Calculated properties

Cu2Cd0.75Mg0.25SiSe4 [Pmn21], random alloy by r2SCAN -> mean nearest neighbour distances (Cd–Se) 2.66 Å, mean nearest neighbour distances (Mg–Se) 2.60 Å
(210) Sc$_{2}$Rh$_{5}$AlB$_{2}$ surface [#127], top layer Sc, then Sc and Rh$_{3}$Al and, on the other side, top layer Rh$_{2}$B$_{2}$, then Rh by r2SCAN -> mean surface energy 2.42 J/m², mean tensile surface stress averaged over directions 1.5 N/m
beta-HfMo2O8 [C2/c], Cl on O's site, site 8f at 0.13 0.46 0.66 by HSE06 (remark: further charges may be stable) -> transition level above valence band (+1/0) 2.73 eV, transition level below conduction band (+1/0) 1.64 eV
Nb2PS10 [P21212], Br on S's site, site 4c at 0.19 0.72 0.07 by r²SCAN+rVV10 with HSE06 band edges -> transition level above valence band (+1/0) 0.64 eV, transition level below conduction band (+1/0) 1.72 eV, transition level above valence band (0/-1) 0.74 eV, transition level below conduction band (0/-1) 1.62 eV
Na(H$_{3}$PO$_{4}$)(HSO$_{4}$) [#4], (001) surface plane, top layer H, then O, O and P, from the bulk band edges by r²SCAN+rVV10 -> electron affinity 0.83 eV
rhombohedral YOF [#166], H at an interstitial site by HSE06 -> transition level above valence band (+1/-1) 3.98 eV, transition level below conduction band (+1/-1) 2.66 eV
(111) Sr$_{11}$In$_{7}$ surface [#225], top layer Sr, then In and, on the other side, top layer In, then 3 Sr by r2SCAN -> mean surface energy 0.48 J/m², mean tensile surface stress averaged over directions 0.6 N/m
shcherbinaite (V$_{2}$O$_{5}$), O–V exchange defect, charge: 0 by r²SCAN+rVV10 (remark: ends as another defect, in which an exchanged atom lies far from the site that it was given) -> energy to exchange two nearby atoms 5.60 eV
K2NdP2S7 [P21/c], (10-2) surface, ending in K over S, from the bulk band edges by r²SCAN+rVV10 (remark: 4f levels left out) -> ionization energy 5.25 eV
LiNbCl$_{6}$ [#148], Li self-interstitial, in the growth that favours it most by r²SCAN+rVV10 with HSE06 band edges (remark: further charges may be stable; The perfect crystal gains by a distortion that a defect or a carrier set off in another calculation, so it is probably unstable at 0 K, and these numbers are for the undistorted form) -> formation energy with Fermi level in mid gap -0.93 eV
(100) TaMnRuRh surface [#216], top layer a half-occupied layer of RuRh, then TaMn by r2SCAN -> outer atoms move out from slab middle (Ru) -0.23 Å, outer atoms move out from slab middle (Rh) -0.21 Å
WRu$_{7}$ [#187], neutral Ru vacancy, site 3j at 0.5 0.5 0, Ru-rich by r2SCAN -> unrelaxed formation energy 2.94 eV, change of net moment 0.0 μB